Calculated properties

1. W diffusion along the Σ9 (114)[1-10] symmetric tilt grain boundary in bcc Mo: DFT (PBEsol) (remark: the same calculation in r2SCAN missed its lab check) ΔE_seg (reference: most stable solute site in bulk Mo, negative = segregation favored) 0.00 eV